DFT results

formula & space group & theory & result \\
\hline
HfPd & Cmcm & r2SCAN & unscreened Drude plasma energy 3.61 eV; smallest eigenvalue of the unscreened plasma frequency tensor 3.45 eV; lowest plasmon energy 12.86 eV; negative of the ratio of the real to the imaginary part of the permittivity at 633 nm 0.17; total solar absorptance of an opaque surface 42 %; visible light transmittance of a 10 nm film 29 % \\
La₂IrCuSn₄ & Amm2 & r2SCAN & unscreened Drude plasma energy 3.26 eV; smallest eigenvalue of the unscreened plasma frequency tensor 2.16 eV; lowest plasmon energy 13.47 eV; total solar absorptance of an opaque surface 46 %; visible light transmittance of a 10 nm film 28 %; spectral width of the indefinite-permittivity range 0.00 eV \\
Y₂NbRu₃ & Cmmm & r2SCAN & unscreened Drude plasma energy 4.66 eV; smallest eigenvalue of the unscreened plasma frequency tensor 4.37 eV; lowest plasmon energy 11.53 eV; total solar absorptance of an opaque surface 44 %; visible light transmittance of a 10 nm film 20 %; spectral width of the indefinite-permittivity range 0.00 eV \\
Sc₂IrGe₃ & Cm & r2SCAN & unscreened Drude plasma energy 3.28 eV; smallest eigenvalue of the unscreened plasma frequency tensor 2.86 eV; lowest plasmon energy 17.42 eV; total solar absorptance of an opaque surface 42 %; visible light transmittance of a 10 nm film 20 %; spectral width of the indefinite-permittivity range 0.00 eV \\
BaPtPb₃ & I4mm & r2SCAN & unscreened Drude plasma energy 4.21 eV; smallest eigenvalue of the unscreened plasma frequency tensor 3.34 eV; lowest plasmon energy 10.55 eV; negative of the ratio of the real to the imaginary part of the permittivity at 633 nm 0.15; total solar absorptance of an opaque surface 41 %; visible light transmittance of a 10 nm film 23 % \\
CuAu-type LiBi & - & r2SCAN & unscreened Drude plasma energy 8.66 eV; smallest eigenvalue of the unscreened plasma frequency tensor 5.59 eV; lowest plasmon energy 4.02 eV; width of the transparency window above the plasmon 0.00 eV; negative of the ratio of the real to the imaginary part of the permittivity at 633 nm 10; total solar absorptance of an opaque surface 17 % \\
CuTi₄N₃ & P6₃/mmc & r2SCAN & unscreened Drude plasma energy 3.41 eV; smallest eigenvalue of the unscreened plasma frequency tensor 2.96 eV; lowest plasmon energy 13.09 eV; negative of the ratio of the real to the imaginary part of the permittivity at 633 nm 0.31; total solar absorptance of an opaque surface 37 %; visible light transmittance of a 10 nm film 30 % \\
MgScTa₂N₄ & P2/m & r2SCAN & unscreened Drude plasma energy 5.84 eV; smallest eigenvalue of the unscreened plasma frequency tensor 4.02 eV; lowest plasmon energy 16.01 eV; negative of the ratio of the real to the imaginary part of the permittivity at 633 nm 0.46; total solar absorptance of an opaque surface 38 %; visible light transmittance of a 10 nm film 63 % \\
Mg₅IrPd₄ & P4/mmm & r2SCAN & unscreened Drude plasma energy 5.49 eV; smallest eigenvalue of the unscreened plasma frequency tensor 5.05 eV; lowest plasmon energy 15.18 eV; negative of the ratio of the real to the imaginary part of the permittivity at 633 nm 0.91; total solar absorptance of an opaque surface 30 %; visible light transmittance of a 10 nm film 36 % \\
Sr₂Ca₃Mg₄ & P-3m1 & r2SCAN & unscreened Drude plasma energy 4.09 eV; smallest eigenvalue of the unscreened plasma frequency tensor 3.97 eV; lowest plasmon energy 9.13 eV; negative of the ratio of the real to the imaginary part of the permittivity at 633 nm 1.0; total solar absorptance of an opaque surface 29 %; visible light transmittance of a 10 nm film 49 % \\
YCuSi₃ & P2/m & r2SCAN & unscreened Drude plasma energy 3.21 eV; smallest eigenvalue of the unscreened plasma frequency tensor 2.00 eV; lowest plasmon energy 16.71 eV; total solar absorptance of an opaque surface 43 %; visible light transmittance of a 10 nm film 19 %; spectral width of the indefinite-permittivity range 0.00 eV \\
ScPdPtCu & F-43m & r2SCAN & unscreened Drude plasma energy 4.98 eV; lowest plasmon energy 11.95 eV; negative of the ratio of the real to the imaginary part of the permittivity at 633 nm 0.35; total solar absorptance of an opaque surface 37 %; visible light transmittance of a 10 nm film 32 %; mean ε2 over 800–2500 nm (interband only, no Drude term) 40 \\
Sc4PtCu2Ag & R-3m & r2SCAN & unscreened Drude plasma energy 4.38 eV; smallest eigenvalue of the unscreened plasma frequency tensor 4.29 eV; lowest plasmon energy 12.58 eV; negative of the ratio of the real to the imaginary part of the permittivity at 633 nm 0.62; total solar absorptance of an opaque surface 40 %; visible light transmittance of a 10 nm film 55 % \\
RhAuZn₂ & P4/mmm & r2SCAN & unscreened Drude plasma energy 5.77 eV; smallest eigenvalue of the unscreened plasma frequency tensor 4.88 eV; lowest plasmon energy 12.53 eV; negative of the ratio of the real to the imaginary part of the permittivity at 633 nm 0.68; total solar absorptance of an opaque surface 35 %; visible light transmittance of a 10 nm film 31 % \\
Ta3InC2 & P63/mmc & r2SCAN & unscreened Drude plasma energy 1.89 eV; smallest eigenvalue of the unscreened plasma frequency tensor 1.56 eV; lowest plasmon energy 18.89 eV; total solar absorptance of an opaque surface 43 %; visible light transmittance of a 10 nm film 12 %; spectral width of the indefinite-permittivity range 0.00 eV \\
Sr₂Au₃In₄Bi & P-4m2 & r2SCAN & unscreened Drude plasma energy 4.04 eV; smallest eigenvalue of the unscreened plasma frequency tensor 2.85 eV; lowest plasmon energy 11.13 eV; negative of the ratio of the real to the imaginary part of the permittivity at 633 nm 0.42; total solar absorptance of an opaque surface 36 %; visible light transmittance of a 10 nm film 27 % \\
Mo₂RuPd & I4/mmm & r2SCAN & unscreened Drude plasma energy 6.96 eV; smallest eigenvalue of the unscreened plasma frequency tensor 6.14 eV; lowest plasmon energy 9.95 eV; negative of the ratio of the real to the imaginary part of the permittivity at 633 nm 0.04; total solar absorptance of an opaque surface 32 %; visible light transmittance of a 10 nm film 9 % \\
La3Pd4Zn4 & Immm & r2SCAN & unscreened Drude plasma energy 3.69 eV; smallest eigenvalue of the unscreened plasma frequency tensor 2.94 eV; lowest plasmon energy 11.90 eV; negative of the ratio of the real to the imaginary part of the permittivity at 633 nm 0.49; total solar absorptance of an opaque surface 38 %; visible light transmittance of a 10 nm film 33 % \\
ZrPt₆Ga & P4/mmm & r2SCAN & unscreened Drude plasma energy 3.66 eV; smallest eigenvalue of the unscreened plasma frequency tensor 3.60 eV; lowest plasmon energy 23.85 eV; total solar absorptance of an opaque surface 43 %; visible light transmittance of a 10 nm film 15 %; spectral width of the indefinite-permittivity range 0.00 eV \\
AgAu₁₄Sn & P4/mmm & r2SCAN & unscreened Drude plasma energy 6.85 eV; smallest eigenvalue of the unscreened plasma frequency tensor 6.77 eV; negative of the ratio of the real to the imaginary part of the permittivity at 633 nm 1.9; total solar absorptance of an opaque surface 23 %; visible light transmittance of a 10 nm film 47 %; spectral width of the indefinite-permittivity range 0.00 eV \\
CaFe₅As₃ & P2₁/m & r2SCAN & unscreened Drude plasma energy 2.15 eV; smallest eigenvalue of the unscreened plasma frequency tensor 1.68 eV; lowest plasmon energy 18.64 eV; total solar absorptance of an opaque surface 50 %; visible light transmittance of a 10 nm film 28 %; spectral width of the indefinite-permittivity range 0.00 eV \\
Ca₃Pt₂P₃ & Cmcm & r2SCAN & unscreened Drude plasma energy 2.79 eV; smallest eigenvalue of the unscreened plasma frequency tensor 1.09 eV; lowest plasmon energy 15.66 eV; total solar absorptance of an opaque surface 60 %; visible light transmittance of a 10 nm film 39 %; spectral width of the indefinite-permittivity range 0.53 eV \\
Y2Mg15Zn2 & R-3m & r2SCAN & unscreened Drude plasma energy 3.31 eV; smallest eigenvalue of the unscreened plasma frequency tensor 3.19 eV; lowest plasmon energy 11.04 eV; negative of the ratio of the real to the imaginary part of the permittivity at 633 nm 0.78; total solar absorptance of an opaque surface 25 %; visible light transmittance of a 10 nm film 17 % \\
Fe₆Co & R-3 & r2SCAN & unscreened Drude plasma energy 6.29 eV; lowest plasmon energy 7.03 eV; negative of the ratio of the real to the imaginary part of the permittivity at 633 nm 0.10; total solar absorptance of an opaque surface 38 %; visible light transmittance of a 10 nm film 24 %; spectral width of the indefinite-permittivity range 0.00 eV \\
La₂SbS & P-3m1 & r2SCAN+rVV10 & unscreened Drude plasma energy 2.97 eV; smallest eigenvalue of the unscreened plasma frequency tensor 1.96 eV; lowest plasmon energy 12.48 eV; total solar absorptance of an opaque surface 61 %; visible light transmittance of a 10 nm film 49 %; spectral width of the indefinite-permittivity range 0.00 eV \\
Rh₇Sb & Fm-3m & r2SCAN & unscreened Drude plasma energy 5.84 eV; negative of the ratio of the real to the imaginary part of the permittivity at 633 nm 0.74; total solar absorptance of an opaque surface 24 %; visible light transmittance of a 10 nm film 14 %; mean ε2 over 800–2500 nm (interband only, no Drude term) 75 \\
Y2InS & R-3m & r2SCAN+rVV10 & unscreened Drude plasma energy 3.77 eV; smallest eigenvalue of the unscreened plasma frequency tensor 3.26 eV; lowest plasmon energy 13.10 eV; negative of the ratio of the real to the imaginary part of the permittivity at 633 nm 0.21; total solar absorptance of an opaque surface 46 %; visible light transmittance of a 10 nm film 31 % \\
Sr3Ir4Ga2 & C2/m & r2SCAN & unscreened Drude plasma energy 2.27 eV; smallest eigenvalue of the unscreened plasma frequency tensor 1.30 eV; lowest plasmon energy 11.92 eV; total solar absorptance of an opaque surface 52 %; visible light transmittance of a 10 nm film 31 %; spectral width of the indefinite-permittivity range 0.00 eV \\
LaPdAgSn₂ & I-4m2 & r2SCAN & unscreened Drude plasma energy 5.14 eV; smallest eigenvalue of the unscreened plasma frequency tensor 4.59 eV; lowest plasmon energy 12.16 eV; total solar absorptance of an opaque surface 46 %; visible light transmittance of a 10 nm film 33 %; spectral width of the indefinite-permittivity range 0.00 eV \\
Y₂ZnGa & Fm-3m & r2SCAN & unscreened Drude plasma energy 3.76 eV; lowest plasmon energy 13.37 eV; onset of interband transitions 0.41 eV; total solar absorptance of an opaque surface 45 %; visible light transmittance of a 10 nm film 19 %; mean ε2 over 800–2500 nm (interband only, no Drude term) 20 \\
SrAg₂AlSe₄ & I222 & r2SCAN+rVV10 & unscreened Drude plasma energy 2.15 eV; smallest eigenvalue of the unscreened plasma frequency tensor 1.91 eV; lowest plasmon energy 15.06 eV; total solar absorptance of an opaque surface 76 %; visible light transmittance of a 10 nm film 78 %; spectral width of the indefinite-permittivity range 0.00 eV \\
Y₄Ir₃ & R-3m & r2SCAN & unscreened Drude plasma energy 3.70 eV; smallest eigenvalue of the unscreened plasma frequency tensor 3.55 eV; lowest plasmon energy 11.11 eV; negative of the ratio of the real to the imaginary part of the permittivity at 633 nm 0.25; total solar absorptance of an opaque surface 45 %; visible light transmittance of a 10 nm film 30 % \\